Computed values

With HSE06, we obtain for GaTiMg2 [No. 123] a C13 of 40.52 GPa, a C33 of 138.8 GPa, a C44 of 67.75 GPa, an isotropic Poisson ratio (VRH) of 0.222, a polycrystalline longitudinal sound velocity of 6.094 km/s and a polycrystalline shear wave velocity of 3.641 km/s. Calculations on Cs3VO4 [Imm2] with PET-OMat-S (machine-learned potential) yield a frequency of the lowest Γ-point optical mode (negative values denote imaginary frequencies) of 20.87 cm-1. With r2SCAN+D3(BJ), we obtain for PdV2SrSe8 [No. 147] an average electron effective mass of 0.55 m0. Calculations on HfTe2 [R-3m] with LDA (remark: without LO-TO splitting) yield a highest phonon wavenumber at q = 0 (without LO–TO splitting) of 183 cm-1. With LDA+SOC, we obtain for L12 Ni3Ge [Pm-3m] (-1.5% biaxial strain in the (111) plane) an average Fermi velocity of 1.452 10⁵ m/s. Calculations on Bi3Sb2Se [P-3m1] with r²SCAN yield an atomic volume of 30.9 Å³ per atom. Calculations on Cd2Cs2SPo2 [No. 12] with PET-MAD-S 1.6 (machine-learned potential) yield an atomic volume of 39.2 Å³ per atom. With SevenNet-l3i5 (machine-learned potential), we obtain for ordered CdSe0.8Te0.2 [No. 87] an arithmetic mean of the Voigt and Reuss shear moduli of 25.02 GPa, a VRH Young's modulus of 65.91 GPa, a C11 of 95.10 GPa, a C12 of 43.20 GPa, a C13 of 41.95 GPa and a C33 of 95.93 GPa. With PBEsol on HSE06 bands with spin–orbit coupling, we obtain for Mg3SrS4 [No. 65] an electron mobility (directional average, 300 K) of 84.89 cm²/(V s). Calculations on Cd2MgS3 [No. 164] ((0001) biaxial strain, ε_∥ = +4.5%, ε_⊥ = 0) with r²SCAN yield an E_strained − E_unstrained of 42.18 meV atom⁻¹ and an avg. in-plane stress (+ = tension) of 7.009 GPa. With PET-OMat-S (machine-learned potential), we obtain for Mg2Hg5STe6 [R3m] an incompressibility of 34 GPa. Calculations on InGa3PBi3 [P3m1] with PBEsol yield an arithmetic mean of the Voigt and Reuss shear moduli of 19.21 GPa, a VRH Young's modulus of 50.31 GPa, a C11 of 67.61 GPa, a C12 of 33.38 GPa, a C13 of 26.26 GPa and a C33 of 90.80 GPa. With PBEsol, we obtain for In2Ga2NAs3 [P3m1] (remark: doubtful: the cell is unstable against strain in DFT) a C11 of 38.23 GPa, a C12 of 103.3 GPa, a C13 of 44.06 GPa, a C33 of 143.8 GPa and a C44 of 25.98 GPa. Calculations on ordered HgSi0.5Ge0.5Se [No. 7] with r²SCAN (remark: doubtful: it relaxed to a cell whose proportions differ from the given one's by over 8%) yield an average ε_∞ of 14.17 and a long-wavelength index of refraction (isotropic average) of 3.765. Calculations on AlKSiO4 [No. 82] ((110) plane strained biaxially by +3.6%) with HLE17 yield a calculated energy band gap of 5.93 eV. Calculations on CoSnCl5F [P1] with HISS yield a net spin moment of 0.38 μB/atom. Calculations on BeInAlTeSe3 [P1] with PBEsol (remark: doubtful) yield an average ε_∞ of 7.763 and a long-wavelength index of refraction (isotropic average) of 2.786. Calculations on La3Sr3P3TeSe2 [No. 8] with MS0 (remark: doubtful) yield an average electron effective mass of 0.41 m0. Calculations on Ga3P2Bi [P3m1] (on the lattice of Ga3P2Sb) with PBEsol yield a density of states N(E) averaged over approximately E_F ± 0.2 eV of 0.172 states/eV per atom. With HSE06+D3, we obtain for SnHf2S4Se2 [No. 164] ([0001]–[1-100] shear strain: +5.4%) a calculated energy band gap of 1.22 eV. Calculations on ordered In0.6Al0.4As0.6P0.4 [No. 160] with PBEsol yield a m_h* (harmonic average over directions) of 0.123 m0, an arithmetic mean of the Voigt and Reuss shear moduli of 32.79 GPa, a VRH Young's modulus of 84.39 GPa, a C11 of 115.6 GPa and a C12 of 43.62 GPa. With PET-OMAD-S (machine-learned potential), we obtain for GaMg2CuS4 [No. 82] a C44 of 35.34 GPa, an isotropic Poisson ratio (VRH) of 0.342, a polycrystalline longitudinal sound velocity of 5.638 km/s, a polycrystalline shear wave velocity of 2.766 km/s and a Debye temperature from elastic constants of 339.0 K. Calculations on Cs4SiGeS6 [Cm] (at 2 GPa) with PBEsol yield a frequency of the lowest Γ-point optical mode (negative values denote imaginary frequencies) of 24.22 cm-1. Calculations on Ga2InTeSe2 [No. 156] ((0001) biaxial strain, ε_∥ = +3.6%, ε_⊥ = 0) with rVV10 yield a frequency of the lowest Γ-point optical mode (negative values denote imaginary frequencies) of 13.09 cm-1.